Compound, Space group, System, Method, Remark, Result
MoRu6, #12, -, r²SCAN, -, shortest interatomic contact 2.665 angstrom
IrMoV14, #123, "neutral vanadium vacancy (Vac_V) (site 2 of 5), 32 atoms per supercell", r²SCAN, -, mean outward relaxation of the nearest neighbours around the defect -0.085 angstrom; largest displacement of a host atom 0.085 angstrom
Al2LaSiZn, #107, -, optB88-vdW, -, "near-Fermi-level density of states (DOS, window half-width ≈ 0.4 eV) 0.456 states/eV per atom"
N2TaW, #156, "N-site Se (Se_N) (next to 4 W), Se doping level: 6.25%", HSE06, "doubtful: the cells may differ in a second way, such as a distortion that only some of them made, so their differences needn't come from the stated change", "near-Fermi-level density of states (DOS, window half-width ≈ 0.4 eV) 0.280 states/eV per atom"
MoNb2S8V, #25, -, rVV10, -, formation energy -1.06 eV atom⁻¹
C4MoTi4(100), #87, 13.5 Å thick film, r²SCAN, -, mean nearest-neighbour distance 2.041 angstrom; film thickness (nucleus to nucleus) 12.90 angstrom; shortest interatomic contact 1.940 angstrom
CaLa2Mg3Pt4, #21, -, HSE06, -, computed band gap 0.00 eV
4H-Ag, P63/mmc, "Ta substituting for Ag (site 2 of 2), 1 in 36", r²SCAN+rVV10, -, "near-Fermi-level density of states (DOS, window half-width ≈ 0.4 eV) 0.338 states/eV per atom"
CuSnSb2, I-42d, "(110) surface, 10.9 Å film", LDA, -, work function Φ 4.83 eV
MoPt(101), #123, 9.0 Å thick film, HSE06, doubtful: it includes the strain energy of another functional's geometry, surface formation energy 2.36 J/m^2
B1 CTa(001), -, 4.4 Å thick film, PBEsol, -, "near-Fermi-level density of states (DOS, window half-width ≈ 0.2 eV) 0.355 states/eV per atom"
K3OBr, P4/mbm, "(101) surface, 10.6 Å film", HISS, -, computed direct band gap 1.894 eV
Co5Fe2Ni4Pd, #12, -, r²SCAN, doubtful: it includes the strain energy of another functional's geometry, ΔH_mix relative to Fe2Co5Ni5 (C2/m) and Fe2Co5Pd5 (C2/m) 6.145 meV/atom
AsBa2Ge2P3, #5, -, MACE-MPA-0 (machine-learned potential), -, bulk modulus B 47 GPa
Rb2NaRhBr6, P-3m1, "(11-20) surface, 11.0 Å film", HSE06, -, computed band gap 2.87 eV
AgLa2Sn2, -, "(100) surface slab, ca. 8 Å thick, in the ordered crystal's own setting", r²SCAN, -, "near-Fermi-level density of states (DOS, window half-width ≈ 0.2 eV) 0.698 states/eV per atom"